DFT results

Al2Ga4SeS5 (Cm) was studied in rev-vdW-DF2, where its hole mass (harmonic mean over directions) equals 0.415 m_e.